## Cu (Fm-3m), P atom adsorption on the (111) surface, non-reconstructed (332) vicinal, 11.7 Å terraces separated by close-packed type-B steps with triangular microfacets, P at 7.6 Å intervals along the step, each binding 1 step-bottom, 2 step-edge and 2 terrace Cu
r2SCAN+rVV10 on rescaled PBEsol geometries results
remark: not checked against measurements
energy relative to its best terrace site: -0.77 eV